Computed values

At the r2SCAN meta-GGA level, Lu10CuAu (I4/mmm) shows a density of states within about 0.4 eV of the Fermi level of 1.203 states/eV per atom.